Computed values

Formula  Space group  System  Functional  Remark  Density of states within about 0.2 eV of the Fermi level [states/eV per atom]
GeSb<sub>2</sub>Te<sub>4</sub> (GST-124)  R-3m  -  DFT-PBE  doubtful  0.322
CaAg  Cmcm  (100) slab, t<sub>film</sub> = 4.0 Å  DFT-PBEsol  -  0.447